Q: What does DFT (PBEsol) give for orthorhombic GeHfO₈Zr₂ (Amm2)?
A: The volumetric mass density is 7.182 g/cm^3, the mean nearest-neighbour distance is 1.961 Å, the cell parameter a is 3.561 Å, the b is 6.903 Å, the lattice parameter c is 10.56 Å and the average of the 4 shortest interatomic distances from the Ge site is 1.903 Å.

Q: What does DFT (PBE) give for tetragonal ordered Sc₀.₆In₀.₄N (I4/mmm) (+0.5% biaxial strain in the (001) plane)?
A: The energy difference ΔE with respect to the unstrained lattice is 0.612 meV per atom and the average in-plane stress (tensile positive) is 1.604 GPa.